Calculated properties

- Na2FeO3 in Cmc2_1, No. 36: PBEsol (remark: doubtful: the gap is so narrow that the bands may be inverted) reciprocal of the direction-averaged inverse hole effective mass 1.801 m_0
- BaSrTiZrO6 in Pmmm: PBE reciprocal of the direction-averaged inverse hole effective mass 1.232 m_0
- 10H-zinc sulfide in P6_3mc, No. 186, uniaxial strain ∥ [11-20]: -1.5%: GLLB-SC reciprocal of the direction-averaged inverse hole effective mass 0.506 m_0; vs expt.: unstrained ZnS (phase not stated): hole mass = 0.58 m_e (300 K, zincblende and wurtzite not distinguished)
- BaSrW2O8 in I-4, No. 82: PBE reciprocal of the direction-averaged inverse hole effective mass 2.650 m_0
- Pb2GeSiO8 in Pm, No. 6: SCAN reciprocal of the direction-averaged inverse hole effective mass 3.170 m_0
- Ga7PAs6 in R3: r2SCAN reciprocal of the direction-averaged inverse hole effective mass 0.137 m_0
- Pb2MgS2Se in P3m1, No. 156: PBEsol reciprocal of the direction-averaged inverse hole effective mass 0.186 m_0
- CuInW2O8 in C2/c, +2.4% biaxial strain in the (100) plane: PBEsol reciprocal of the direction-averaged inverse hole effective mass 1.696 m_0, energy relative to the unstrained structure 8.185 meV atom⁻¹, average in-plane stress (tensile positive) 4.962 GPa
- Pb6SeS5 in C2/m, No. 12, (010)-plane biaxial strain: +1.5%: PBEsol (remark: doubtful: the gap is so narrow that the bands may be inverted) reciprocal of the direction-averaged inverse hole effective mass 0.136 m_0
- 3C-aluminum nitride: MS2 (remark: doubtful) reciprocal of the direction-averaged inverse hole effective mass 0.652 m_0
- beta-Si3N4 in P63/m: PBE reciprocal of the direction-averaged inverse hole effective mass 1.047 m_0
- bismuth oxybromide in P4/nmm, No. 129, lattice fixed to that of BiOCl: r2SCAN+D3(BJ) (remark: doubtful) reciprocal of the direction-averaged inverse hole effective mass 0.954 m_0
- Rb3Au3Sb2 in R-3m, -0.75% uniaxial strain along [0001]: PBEsol+D3(BJ) reciprocal of the direction-averaged inverse hole effective mass 0.307 m_0
- cubic perovskite lead titanate, at a pressure of 8 GPa: WC reciprocal of the direction-averaged inverse hole effective mass 0.394 m_0
- Y2ScInN4 in P2/m, -1.6% biaxial strain in the (001) plane: r2SCAN reciprocal of the direction-averaged inverse hole effective mass 0.484 m_0
- rock-salt barium selenide in Fm-3m, No. 225, at a pressure of 0.5 GPa: vdW-DF2 reciprocal of the direction-averaged inverse hole effective mass 0.500 m_0